First-principles data

Compound	Symmetry	Functional	Result
rhombohedral GdFe12B6	R-3m	PBE+U	cell parameter a 9.561 Å; c lattice constant 7.429 Å
orthorhombic Cu3PAs	Pmm2	PBEsol	cell parameter a 3.743 Å; lattice constant b 3.851 Å; c lattice constant 5.468 Å; ρ 6.247 g/cm³; mean nearest-neighbour distance 2.299 Å
rhombohedral Rb2AgMn3F12	R-3m	PBE+U	cell parameter a 7.695 Å; c lattice constant 17.40 Å
trigonal TaWMo2N4	P3m1	PBEsol	cell parameter a 2.846 Å; c lattice constant 11.45 Å; ρ 12.67 g/cm³; mean nearest-neighbour distance 2.152 Å; d_min(N–first shell) 2.125 Å; first-shell N bond distance (max.) 2.256 Å